compound	space group	system	theory	remark	result
wurtzite gallium nitride	P63mc	nearest-neighbor Si_{Ga}–H_{i} pair, charge 0, atom: N with 1 Si at 1.82 Å and 3 Ga at 1.95 to 2.02 Å, 1.8 Å from the defect	HSE06 ΔSCF on r2SCAN geometries	such values missed their lab check	core-level N 1s binding-energy shift (relative to the perfect crystal) 0.07 eV
bare Ru(0001)	-	N atom (bonded to 2 C and Ta; one of 2 alike) of intact adsorbed Ta(NMe2)5, coverage 0.99 per nm²	PBEsol ΔSCF on r2SCAN+rVV10 geometries	not checked against measurements; at best metastable, as a reacted form is lower; the hole is probably overscreened in this small cell; a charge-transfer final state, so the main line may lie higher	core-level N 1s binding-energy shift (relative to N bonded to 2 C and Ta in gaseous Ta(NMe2)5, 1.44, 1.45 and 2.03 Å from its heavy neighbours, after adding the adsorbate-free surface's work function) 0.24 eV
NH2/NH-terminated β-Si3N4(0001) with 6.0 NH2 nm⁻² and 6.0 NH nm⁻²	-	N atom (in C4H11NSi; bonded to 2 C and Si) of the adsorbed product of the step N-SiH2(NEt2)* + H → N-SiH2(NEtCHMe)* + H2 (earlier: SiH2(NEt2)2 binds at N-H and loses NEt2 as HNEt2), adsorbate coverage of 0.67 per nm²	HSE06 ΔSCF on r2SCAN+rVV10 geometries	not checked against measurements; the product may have lower forms	core-level N 1s binding-energy shift (relative to N bonded to 2 C and Si in gaseous SiH2(NEt2)2) -0.60 eV
p(2×1)-O/Mo(110) (0.5 ML, threefold hollow)	-	N atom (in H6NSi3; bonded to 3 Si) of reacted trisilylamine (split into H6NSi3 (on Mo and O) and 3 × H (on Mo)), adsorbate coverage of 0.89 per nm²	r2SCAN ΔSCF on r2SCAN+rVV10 geometries	not checked against measurements; other products may be lower	core-level N 1s binding-energy shift (relative to N bonded to 3 Si in gaseous SiH3(NSi2H6), after adding the adsorbate-free surface's work function) -1.16 eV; initial-state part of the N 1s shift (relative to N bonded to 3 Si in gaseous SiH3(NSi2H6), after adding the adsorbate-free surface's work function) 0.94 eV; final-state (screening) part of the N 1s shift (relative to N bonded to 3 Si in gaseous SiH3(NSi2H6), after adding the adsorbate-free surface's work function) -2.10 eV
α-cristobalite SiO2(101) with 4.9 single silanols per nm²	-	N atom (in C10H31N5Ta; bonded to 2 C and Ta; one of 4 alike) of reacted Ta(NMe2)5 (turned into C10H31N5Ta (with H from the slab, on O)), coverage 0.61 per nm²	HSE06 ΔSCF on r2SCAN+rVV10 geometries	not checked against measurements; other products may be lower	core-level N 1s binding-energy shift (relative to N bonded to 2 C and Ta in gaseous Ta(NMe2)5, the mean over its unlike such atoms) 0.36 eV
clean cubic TaN(100) in a distorted geometry	-	N atom (bonded to 2 C and Si, and to Ta of the surface) of intact adsorbed SiMe3(NMe2), adsorbate coverage of 0.65 per nm²	r2SCAN ΔSCF on r2SCAN+rVV10 geometries	not checked against measurements; the thin slab distorts; the surface is metastable, as it has a lower form; the slab is probably too thin, so it may be 0.4 eV off; at best metastable, as a reacted form is lower; the hole is probably overscreened in this small cell	core-level N 1s binding-energy shift (relative to N bonded to 2 C and Si in gaseous SiMe3(NMe2), after adding the adsorbate-free surface's work function) 0.32 eV; final-state (screening) part of the N 1s shift (relative to N bonded to 2 C and Si in gaseous SiMe3(NMe2), after adding the adsorbate-free surface's work function) -2.16 eV
wurtzite aluminum nitride	-	nearest-neighbor Ti_{Al}–H_{i} pair, charge 0, atom: N with 3 Al at 1.88 to 1.91 Å and 1 Ti at 1.98 Å, 2.0 Å from the defect	HSE06 ΔSCF on r2SCAN geometries	such values missed their lab check	core-level N 1s binding-energy shift (relative to the perfect crystal) 0.08 eV
Si3N4/Al0.25Ga0.75N (polar faces)	-	N atom (bonded to 1 Si at 1.91 Å and 3 Ga at 1.97 to 2.17 Å; 5.1 Å from the defect's centre; 0.6 Å into the Al0.25Ga0.75N from the interface at the N face (000-1) of Al0.25Ga0.75N) at an N vacancy (charge +3; 2.3 Å into the amorphous Si3N4 from the interface at the N face (000-1) of Al0.25Ga0.75N) in a stack	PBEsol ΔSCF on HSE06 geometries	atoms' shifts narrowly missed their lab check; one small model of the interface; includes a wider rearrangement of the stack	core-level N 1s binding-energy shift (relative to the same atom without the defect) 1.97 eV; initial-state part of the N 1s shift (relative to the same atom without the defect) 2.11 eV; final-state (screening) part of the N 1s shift (relative to the same atom without the defect) -0.14 eV
hydroxylated monoclinic HfO2(001), with 7.6 bridging OH per nm²	-	N atom (in C8H25HfN4; bonded to H, 2 C and Hf; donating an H bond to O) of reacted Hf(NMe2)4 (turned into C8H25HfN4 (with H from the slab, on Hf and O)), coverage 0.95 per nm²	HSE06 ΔSCF on r2SCAN+rVV10 geometries	not checked against measurements; other products may be lower	core-level N 1s binding-energy shift (relative to N bonded to 2 C and Hf in gaseous Hf(NMe2)4) 1.82 eV
OH-terminated amorphous Al2O3 (7.2 OH nm⁻²)	-	N atom (bonded to H, C and N; donating an H bond to O) of intact adsorbed 1,2,4-triazole, adsorbate coverage of 0.90 per nm²	r2SCAN ΔSCF on r2SCAN+rVV10 geometries	not checked against measurements; one small patch, and a learned potential made the glass; the surface is metastable, as it has a lower form	core-level N 1s binding-energy shift (relative to N bonded to H, C and N in gaseous triazole) -0.64 eV; initial-state part of the N 1s shift (relative to N bonded to H, C and N in gaseous triazole) 0.47 eV; final-state (screening) part of the N 1s shift (relative to N bonded to H, C and N in gaseous triazole) -1.11 eV
bare NiSi(010), in the setting Pnma, whose b is the shortest axis	-	N atom (bonded to 2 C and Si; one of 2 alike) of intact adsorbed SiH(NMe2)3, coverage 0.89 per nm²	RPBE ΔSCF on r2SCAN+rVV10 geometries	not checked against measurements; the thin slab distorts; the surface is metastable, as it has a lower form; at best metastable, as a reacted form is lower; the hole is probably overscreened in this small cell	core-level N 1s binding-energy shift (relative to N bonded to 2 C and Si in gaseous SiH(NMe2)3, after adding the adsorbate-free surface's work function) -0.32 eV
SiO2 on Si3N4	-	N atom (bonded to 3 Si at 1.67 to 1.84 Å; 1.8 Å from the defect's centre; 1.8 Å into the amorphous Si3N4 from the interface) at a Si dangling bond (backed by two N and one O) (charge 0; spin moment 1 μB; 0.7 Å into the amorphous Si3N4 from the interface) in a stack	r2SCAN ΔSCF on HSE06 geometries	atoms' shifts narrowly missed their lab check; one small model of the interface; the mean of any spin-split line	core-level N 1s binding-energy shift (relative to the mean line inside the amorphous Si3N4 without the defect) 0.13 eV
BN	F-43m	C on B's site, charge +1, atom: N with 1 C at 1.51 Å and 3 B at 1.60 Å, 1.5 Å from the defect	r2SCAN ΔSCF	such values missed their lab check	core-level N 1s binding-energy shift (relative to the perfect crystal) 1.75 eV; initial-state part of the N 1s shift (relative to the perfect crystal) 1.93 eV; final-state (screening) part of the N 1s shift (relative to the perfect crystal) -0.18 eV
bare RuAl(110)	-	N atom (bonded to C and N, and to Ru of the surface) of intact adsorbed benzotriazole, coverage 1.00 per nm²	RPBE ΔSCF on r2SCAN+rVV10 geometries	not checked against measurements	core-level N 1s binding-energy shift (relative to N bonded to N and C in gaseous benzotriazole, after adding the adsorbate-free surface's work function) -1.15 eV
bare Si(100), with buckled dimers (p(2×2))	-	N atom (bonded to 2 C and Sn; N-C 1.45 Å, N-Sn 2.04 Å) of intact adsorbed Sn(NMe2)4, coverage 0.85 per nm²	r2SCAN ΔSCF on r2SCAN+rVV10 geometries	not checked against measurements; at best metastable, as a reacted form is lower	core-level N 1s binding-energy shift (relative to N bonded to 2 C and Sn in gaseous Sn(NMe2)4) -0.20 eV; initial-state part of the N 1s shift (relative to N bonded to 2 C and Sn in gaseous Sn(NMe2)4) 1.04 eV; final-state (screening) part of the N 1s shift (relative to N bonded to 2 C and Sn in gaseous Sn(NMe2)4) -1.24 eV